DFT results

Li2Zn3Ge3O4N4 (space group P-4), temperature: 300 by Boltzmann equation in PET-MAD, on a structure that the potential relaxed and DFT didn't → off-diagonal fraction κ_OD/κ_L at 300 K (phonon Boltzmann transport, MLFF) 0.76 %, MLIP-BTE ratio of four-phonon to total scattering for heat-conducting modes at T = 300 K 3.0 %, MFP below which phonons contribute 50% of κ_lat at 300 K (ML potential, BTE) 130.8 nm, κ_L along a at 300 K (MLIP, BTE) 31.47 W/m-K, lattice thermal conductivity along the b axis at 300 K from the Boltzmann transport equation with a machine-learning potential 31.47 W/m-K, c-axis κ_lat at 300 K from Boltzmann transport with a machine-learned force field 9.34 W/m-K
K2Ba3Ta2W2O15 (space group P-3m1), temperature: 300 by Boltzmann equation in PET-MAD, on a structure that the potential relaxed and DFT didn't → off-diagonal fraction κ_OD/κ_L at 300 K (phonon Boltzmann transport, MLFF) 17.42 %, MLIP-BTE ratio of four-phonon to total scattering for heat-conducting modes at T = 300 K 8.2 %, MFP below which phonons contribute 50% of κ_lat at 300 K (ML potential, BTE) 7.6 nm, κ_L along a at 300 K (MLIP, BTE) 3.10 W/m-K, lattice thermal conductivity along the b axis at 300 K from the Boltzmann transport equation with a machine-learning potential 3.10 W/m-K, c-axis κ_lat at 300 K from Boltzmann transport with a machine-learned force field 0.84 W/m-K
LiFeO2 (space group R-3m), temperature: 300 by Boltzmann equation in PET-OMat, on a structure that the potential relaxed and DFT didn't → off-diagonal fraction κ_OD/κ_L at 300 K (phonon Boltzmann transport, MLFF) 5.93 %, MLIP-BTE ratio of four-phonon to total scattering for heat-conducting modes at T = 300 K 15.6 %, MFP below which phonons contribute 50% of κ_lat at 300 K (ML potential, BTE) 10.9 nm, κ_L along a at 300 K (MLIP, BTE) 8.23 W/m-K, lattice thermal conductivity along the b axis at 300 K from the Boltzmann transport equation with a machine-learning potential 8.23 W/m-K, c-axis κ_lat at 300 K from Boltzmann transport with a machine-learned force field 3.63 W/m-K
MgNiO2 (space group P4/nmm), temperature: 300 by Boltzmann equation in PET-OMat, on a structure that the potential relaxed and DFT didn't → off-diagonal fraction κ_OD/κ_L at 300 K (phonon Boltzmann transport, MLFF) 1.65 %, MLIP-BTE ratio of four-phonon to total scattering for heat-conducting modes at T = 300 K 6.0 %, MFP below which phonons contribute 50% of κ_lat at 300 K (ML potential, BTE) 149.8 nm, κ_L along a at 300 K (MLIP, BTE) 27.03 W/m-K, lattice thermal conductivity along the b axis at 300 K from the Boltzmann transport equation with a machine-learning potential 27.03 W/m-K, c-axis κ_lat at 300 K from Boltzmann transport with a machine-learned force field 22.65 W/m-K
Lu2Mn2O7 (space group Fd-3m), temperature: 300 by Boltzmann equation in PET-OMat, on a structure that the potential relaxed and DFT didn't → off-diagonal fraction κ_OD/κ_L at 300 K (phonon Boltzmann transport, MLFF) 18.98 %, MLIP-BTE ratio of four-phonon to total scattering for heat-conducting modes at T = 300 K 15.4 %, MFP below which phonons contribute 50% of κ_lat at 300 K (ML potential, BTE) 13.2 nm, κ_L along a at 300 K (MLIP, BTE) 3.19 W/m-K, lattice thermal conductivity along the b axis at 300 K from the Boltzmann transport equation with a machine-learning potential 3.19 W/m-K, c-axis κ_lat at 300 K from Boltzmann transport with a machine-learned force field 3.19 W/m-K
SrGe8O2 (space group P-3m1), temperature: 300 by Boltzmann equation in PET-MAD, on a structure that the potential relaxed and DFT didn't → off-diagonal fraction κ_OD/κ_L at 300 K (phonon Boltzmann transport, MLFF) 1.24 %, MLIP-BTE ratio of four-phonon to total scattering for heat-conducting modes at T = 300 K 7.7 %, MFP below which phonons contribute 50% of κ_lat at 300 K (ML potential, BTE) 88.1 nm, κ_L along a at 300 K (MLIP, BTE) 17.12 W/m-K, lattice thermal conductivity along the b axis at 300 K from the Boltzmann transport equation with a machine-learning potential 17.12 W/m-K, c-axis κ_lat at 300 K from Boltzmann transport with a machine-learned force field 14.36 W/m-K
CsSn3BiSb2 (space group Pnma), temperature: 300 by Boltzmann equation in PET-MAD, on a structure that the potential relaxed and DFT didn't → off-diagonal fraction κ_OD/κ_L at 300 K (phonon Boltzmann transport, MLFF) 9.59 %, MLIP-BTE ratio of four-phonon to total scattering for heat-conducting modes at T = 300 K 14.5 %, MFP below which phonons contribute 50% of κ_lat at 300 K (ML potential, BTE) 12.6 nm, κ_L along a at 300 K (MLIP, BTE) 0.37 W/m-K, lattice thermal conductivity along the b axis at 300 K from the Boltzmann transport equation with a machine-learning potential 1.49 W/m-K, c-axis κ_lat at 300 K from Boltzmann transport with a machine-learned force field 0.28 W/m-K
RbInHf2N4 (space group R-3m), temperature: 300 by Boltzmann equation in PET-MAD, on a structure that the potential relaxed and DFT didn't → off-diagonal fraction κ_OD/κ_L at 300 K (phonon Boltzmann transport, MLFF) 2.46 %, MLIP-BTE ratio of four-phonon to total scattering for heat-conducting modes at T = 300 K 9.1 %, MFP below which phonons contribute 50% of κ_lat at 300 K (ML potential, BTE) 22.1 nm, κ_L along a at 300 K (MLIP, BTE) 12.74 W/m-K, lattice thermal conductivity along the b axis at 300 K from the Boltzmann transport equation with a machine-learning potential 12.74 W/m-K, c-axis κ_lat at 300 K from Boltzmann transport with a machine-learned force field 4.24 W/m-K